DFT results

Calculations on Pr2Fe2O3S2 (#139) with DFT (r2SCAN) yield an avg. Bader charge (Pr) of 2.14 e, an avg. Bader charge (Fe) of 1.19 e, an avg. Bader charge (O) of -1.37 e and an avg. Bader charge (S) of -1.28 e.

With r2SCAN+rVV10, we obtain for TlCuThSe3 (thallium copper thorium selenide) (#63) an avg. Bader charge (Tl) of 0.62 e, an avg. Bader charge (Cu) of 0.30 e, an avg. Bader charge (Th) of 2.19 e and an avg. Bader charge (Se) of -1.04 e.

Calculations on Sc4RhAl3 intermetallic (#123) with DFT (r2SCAN) yield an avg. Bader charge (Sc) of 1.38 e, an avg. Bader charge (Rh) of -1.88 e and an avg. Bader charge (Al) of -1.21 e.

With r2SCAN+rVV10, we obtain for Cs3YTh2Se6 (cesium yttrium thorium selenide) (#12) an avg. Bader charge (Cs) of 0.73 e, an avg. Bader charge (Y) of 1.86 e, an avg. Bader charge (Th) of 2.07 e and an avg. Bader charge (Se) of -1.37 e.